DFT results

## CuAu-ordered silver indium disulfide, temperature: 600, bands: hse06, carriers: holes, doping: 19
AMSET without the carriers' screening of phonons (r2SCAN's bands fitted to HSE06's, with spin-orbit coupling) results
mobility of holes at 600 K by AMSET: 9 cm²/(V s)
mobility of holes at 600 K by AMSET along the second-best axis: 9 cm²/(V s)
share of polar phonons in the pure crystal's scattering of holes at 600 K: 88 %
rate at which polar phonons scatter holes in the pure crystal at 600 K: 174.9 per ps
mobility with 10¹⁹ holes per cm³ at 600 K by AMSET: 8 cm²/(V s)
conductivity with 10¹⁹ holes per cm³ at 600 K by AMSET: 12 S/cm

## In₄S₃ (Pnnm), temperature: 600, bands: hse06, carriers: holes, doping: 19
AMSET without the carriers' screening of phonons (r2SCAN's bands fitted to HSE06's, with spin-orbit coupling) results
mobility of holes at 600 K by AMSET: 21 cm²/(V s)
mobility of holes at 600 K by AMSET along the second-best axis: 17 cm²/(V s)
share of polar phonons in the pure crystal's scattering of holes at 600 K: 94 %
rate at which polar phonons scatter holes in the pure crystal at 600 K: 188.2 per ps
mobility with 10¹⁹ holes per cm³ at 600 K by AMSET: 19 cm²/(V s)
conductivity with 10¹⁹ holes per cm³ at 600 K by AMSET: 31 S/cm

## Cu2HgSiTe2S2 (C2)
AMSET without the carriers' screening of phonons (r2SCAN's bands fitted to HSE06's, with spin-orbit coupling) results
mobility of holes at 600 K by AMSET: 56 cm²/(V s)
peak power factor with holes at 600 K by AMSET: 16.9 μW/(cm K²)
Seebeck coefficient with 10¹⁹ holes per cm³ at 600 K by AMSET: 303 μV/K
peak figure of merit with holes at 600 K for an assumed lattice: 0.45
mobility of holes at 600 K by AMSET along the second-best axis: 42 cm²/(V s)
rate at which polar phonons scatter holes in the pure crystal at 600 K: 66.1 per ps

## HgP₂ (Pna2₁), temperature: 600, bands: hse06, carriers: holes, doping: 19
AMSET without the carriers' screening of phonons (r2SCAN's bands fitted to HSE06's, with spin-orbit coupling) results
mobility of holes at 600 K by AMSET: 26 cm²/(V s)
mobility of holes at 600 K by AMSET along the second-best axis: 26 cm²/(V s)
share of polar phonons in the pure crystal's scattering of holes at 600 K: 92 %
rate at which polar phonons scatter holes in the pure crystal at 600 K: 96.7 per ps
mobility with 10¹⁹ holes per cm³ at 600 K by AMSET: 22 cm²/(V s)
conductivity with 10¹⁹ holes per cm³ at 600 K by AMSET: 35 S/cm